DFT results

A C atom (in CF2; bonded to 2 F, and to O and Si of the surface) of reacted CF2 (inserted into a surface Si-O bond) on surface of dried amorphous SiO2, with exposed Si atoms under strain and 1.4 free OH per square nanometre (areal coverage of 0.69 per square nanometer) was studied in PBEsol ΔSCF on r²SCAN+rVV10 geometries (remark: not checked against measurements; one small patch, and a learned potential made the glass; the surface is metastable, as it has a lower form; other products may be lower), where its core-level C 1s binding-energy shift (relative to C bonded to 2 F in gaseous CF2) equals -1.75 eV.